Computed values

According to DFT (PBEsol), CuInGa4Se8 (P-42m) has an elastic constant C33 of 58.46 GPa, an elastic constant C44 of 27.60 GPa, a Poisson's ratio (Hill average) of 0.269, a longitudinal speed of sound in a polycrystal of 3.689 km/s, a transverse speed of sound in a polycrystal of 2.073 km/s and an elastic Debye temperature of 238.4 K.
At the DFT (PBEsol) level, rhombohedral V3C2 (No. 167) shows an elastic constant C33 of 459.9 GPa, an elastic constant C44 of 167.3 GPa, a Poisson's ratio (Hill average) of 0.284, a longitudinal speed of sound in a polycrystal of 8.882 km/s, a transverse speed of sound in a polycrystal of 4.876 km/s and an elastic Debye temperature of 751.5 K.
According to DFT (PBEsol), tetragonal Mg5Ti3 (No. 139) has an elastic constant C33 of 82.83 GPa, an elastic constant C44 of 57.77 GPa and a Poisson's ratio (Hill average) of 0.326.
According to DFT (PBEsol), rhombohedral MgY2SiO6 (No. 148) has an elastic constant C33 of 337.6 GPa, an elastic constant C44 of 56.25 GPa, a Poisson's ratio (Hill average) of 0.313, a longitudinal speed of sound in a polycrystal of 7.117 km/s, a transverse speed of sound in a polycrystal of 3.712 km/s and an elastic Debye temperature of 569.9 K.
According to DFT (PBEsol), PdNiSn (P42/mmc) has an elastic constant C33 of 222.9 GPa, an elastic constant C44 of 64.47 GPa, a Poisson's ratio (Hill average) of 0.360, a longitudinal speed of sound in a polycrystal of 4.579 km/s, a transverse speed of sound in a polycrystal of 2.141 km/s and an elastic Debye temperature of 280.3 K.
At the PBE0 level, Cs2Ba2BiSb (P-4m2) shows an elastic constant C33 of 29.80 GPa, an elastic constant C44 of 4.32 GPa, a Poisson's ratio (Hill average) of 0.341, a longitudinal speed of sound in a polycrystal of 2.353 km/s, a transverse speed of sound in a polycrystal of 1.156 km/s and an elastic Debye temperature of 102.4 K.
At the DFT (PBEsol) level, hexagonal NbRu5 (No. 189) shows an elastic constant C33 of 596.6 GPa, an elastic constant C44 of 165.2 GPa, a Drude plasma energy (mean over directions) of 5.193 eV, a Drude plasma energy (in the basal plane) of 4.780 eV, a Drude plasma energy (along c) of 5.932 eV and a resistivity times mean free path, ρλ (mean over directions) of 7.357 10⁻¹⁶ Ω m².
According to DFT (PBEsol), rhombohedral CuNiSn4 (No. 166) has an elastic constant C33 of 100.1 GPa, an elastic constant C44 of 30.76 GPa, a Poisson's ratio (Hill average) of 0.378, a longitudinal speed of sound in a polycrystal of 3.787 km/s, a transverse speed of sound in a polycrystal of 1.676 km/s and an elastic Debye temperature of 205.0 K.
According to DFT (PBEsol), MgMoN2 (P63/mmc) (at 12 GPa) has an elastic constant C33 of 606.3 GPa, an elastic constant C44 of 215.6 GPa, a Poisson's ratio (Hill average) of 0.212, a longitudinal speed of sound in a polycrystal of 9.566 km/s, a transverse speed of sound in a polycrystal of 5.786 km/s and an elastic Debye temperature of 909.8 K.
According to DFT (PBEsol), tetragonal W2Rh2CuAl3 (No. 99) has an elastic constant C33 of 328.3 GPa, an elastic constant C44 of 112.2 GPa and a Poisson's ratio (Hill average) of 0.295.
At the DFT (PBEsol) level, rhombohedral Hg5STe4 (No. 160) shows an elastic constant C33 of 72.99 GPa, an elastic constant C44 of 11.98 GPa, a Poisson's ratio (Hill average) of 0.360, a longitudinal speed of sound in a polycrystal of 2.807 km/s, a transverse speed of sound in a polycrystal of 1.314 km/s and an elastic Debye temperature of 137.8 K.
At the HSE12 level, tetragonal Cu2InAlTe4 (No. 82) shows an elastic constant C33 of 70.21 GPa, an elastic constant C44 of 32.09 GPa, a Poisson's ratio (Hill average) of 0.294, a longitudinal speed of sound in a polycrystal of 3.820 km/s, a transverse speed of sound in a polycrystal of 2.063 km/s and an elastic Debye temperature of 223.1 K.
According to HSE06 hybrid DFT, trigonal SrInAlGe2 (No. 156) has an elastic constant C33 of 86.02 GPa, an elastic constant C44 of 25.69 GPa, a Poisson's ratio (Hill average) of 0.239, a longitudinal speed of sound in a polycrystal of 4.417 km/s, a transverse speed of sound in a polycrystal of 2.586 km/s and an elastic Debye temperature of 291.5 K.
At the DFT (PBEsol) level, trigonal Nb2VC3 (No. 164) shows an elastic constant C33 of 533.6 GPa, an elastic constant C44 of 242.3 GPa, a Drude plasma energy (mean over directions) of 5.608 eV, a Drude plasma energy (in the basal plane) of 5.616 eV, a Drude plasma energy (along c) of 5.591 eV and a resistivity times mean free path, ρλ (mean over directions) of 8.657 10⁻¹⁶ Ω m².
At the DFT (PBEsol) level, tetragonal BiSeO (No. 139) shows an elastic constant C33 of 114.2 GPa, an elastic constant C44 of 5.36 GPa and a Poisson's ratio (Hill average) of 0.381.
According to DFT (PBEsol), Ga4InAl2N7 (R3m) has an elastic constant C33 of 524.2 GPa, an elastic constant C44 of 130.1 GPa, a Poisson's ratio (Hill average) of 0.234, a longitudinal speed of sound in a polycrystal of 7.948 km/s, a transverse speed of sound in a polycrystal of 4.683 km/s and an elastic Debye temperature of 728.9 K.